Simulation summary

CH$_3$CH(CH$_3$)N adsorbate on the Al/Ni-terminated NiAl(110) facet by rev-vdW-DF2 → adsorbate net charge from Bader charge analysis -1.33 e, ΔWF on adsorption, 0.94 nm² per adsorbate -0.50 eV, highest harmonic wavenumber of the adsorbate 3010 cm^-1
titanium aluminum nitride TiAlN$_2$ (I4$_1$/amd), V_Ti–O complex, O next to 1 N and 1 Al, one Al atom moved from its own site to a site of Ti, host N displaced off the lattice sites, including the vacancy's formation, O taken from H2O with release of H2, removed Ti referred to the pure element by RPBE on rescaled r2SCAN geometries (remark: not checked against measurements; a site further from the vacancy may bind it more) → energy of solution ΔE$_{sol}$ (ZPE not included) 5.36 eV, E$_{sol}$ incl. r2SCAN ZPE 5.17 eV
equilibrium in water between reactants [TeO(OH)$_5$]⁻ + C$_3$H$_4$O$_4$ and products [Te(C$_3$H$_2$O$_4$)(OH)$_5$]⁻ + H$_2$O, ligand, in any protonation state: malonate by ωB97M-V/SMD//B3LYP-D4 with 12 explicit outer waters plus a DLPNO-CCSD(T) correction found without them (remark: not checked against measurements, and ωB97M-V/SMD's mean absolute error on binding constants is 1.8 log units) → decimal logarithm of the equilibrium constant K at 25 °C -1.2
F-terminated m-HfO$_2$($\bar{1}$11) (18.3 F nm⁻²), ligand transfer F* + B(CH3)3 → CH3* + BF(CH3)2, which hands CH3 to a top Hf atom (originally bonded to 5 F and 3 O), 1.31 nm^2 surface supercell by HSE06-D3(BJ)//r2SCAN+rVV10 (remark: r2SCAN+rVV10 missed its lab check on barriers; the starting site has a lower form; the surface is metastable, as it has a lower form) → E(TS) − E(adsorbed state) 1.32 eV, transition-state energy relative to the separated reactants 0.87 eV, reverse activation energy from the adsorbed products 0.29 eV, overall activation energy with desorption included, taken as the largest climb from any state to a later one 1.32 eV